compound  symmetry  theory  result
CaFe$_2$TiO$_6$  R3  DFT-PBEsol  formation enthalpy -2.23 eV atom⁻¹
ordered Sn$_{0.75}$Ge$_{0.25}$O$_2$  Cmmm  DFT-PBE  conduction-band effective mass 0.17 m₀